Simulation summary

At the ωB97M-V/SMD//B3LYP-D4 level, the reaction of SiF<sub>3</sub>-SiH<sub>3</sub> (a silicon cluster model) with H<sub>3</sub>O⁺ in water that hydrolyzes the Si–Si bond (3 additional explicit water molecules, 1 M etchant, associative mechanism) (remark: this method missed its lab check; probably too high, as the hydronium must stay beside the bond) shows a Gibbs free energy of the reactant complex relative to the separated reactants at 25 °C of 37.9 kJ/mol, a ΔG‡(TS1) vs. separated reactants (Si–O formation + H transfer, 25 °C) of 97.4 kJ/mol, a relative Gibbs energy of the intermediate adduct (25 °C, separated reactants taken as zero) of 66.1 kJ/mol, a G<sub>rel</sub>(TS2) for Si-Si scission and H transfer (T = 25 °C, isolated reactants = 0) of 169.8 kJ/mol and a Gibbs free energy change from the separated reactants to the product complex at 25 °C of -60.8 kJ/mol.
At the PBE0-D3(BJ)/SMD//B3LYP-D4 level, the oxidation of the Si–Si bond in the silicon cluster model SiF<sub>3</sub>-SiH<sub>2</sub>SiH<sub>3</sub> by HO<sub>2</sub>⁻ in aqueous solution (3 extra explicit H2O, [etchant] = 1 M, multistep oxidation pathway) (remark: this method missed its lab check) shows a Gibbs free energy of the reactant complex relative to the separated reactants at 25 °C of 21.6 kJ/mol, a G(first intermediate, adduct) − G(separated reactants) at 25 °C of -62.7 kJ/mol, a ΔG(TS2) vs. separated reactants (Si–O formation, 3 H transfers, 25 °C) of -0.9 kJ/mol, a free energy of intermediate 2 (an adduct) with respect to the isolated reactants at 25 °C of -27.0 kJ/mol, a ΔG‡ for Si-O bond cleavage via TS3 measured from the separated reactants at 25 °C of -26.8 kJ/mol and a G(INT3, adduct) − G(separated reactants) at 25 °C of -57.5 kJ/mol.
According to PBE0-D3(BJ)/SMD//B3LYP-D4, the aqueous cleavage of the Sn-O bond of SnF3-OSn(OH)3 (a cluster model of SnO2) by OH⁻ (3 further explicit waters, etchant at 1 mol/L, hydrolysis) (remark: this method missed its lab check; includes the metal's uptake of water; the metal may hold too few waters; forms with a further bridge, which can be much lower, were left out) has a Gibbs free energy of the reactant complex relative to the separated reactants at 25 °C of -223.6 kJ/mol, a Gibbs energy of the activated complex for tin–oxygen bond rupture minus that of the isolated reactants at 25 °C of -155.5 kJ/mol and a Gibbs free energy change from the separated reactants to the product complex at 25 °C of -188.8 kJ/mol.
At the ωB97M-V/SMD//B3LYP-D4 level, the reaction of H<sub>3</sub>O⁺(aq) with the WO<sub>3</sub> model cluster WO<sub>2</sub>(OH)-OWO<sub>2</sub>OH that hydrolyzes the W–O bond (1 extra explicit H2O, 1 M etchant, hydrolysis) (remark: this method missed its lab check; includes the metal's uptake of water; the metal may hold too few waters; with so few waters the separated reactants lie too high, so the etchant seems too reactive; forms with a further bridge, which can be much lower, were left out) shows a Gibbs free energy of the reactant complex relative to the separated reactants at 25 °C of 0.5 kJ/mol and a Gibbs free energy change from the separated reactants to the product complex at 25 °C of 43.3 kJ/mol.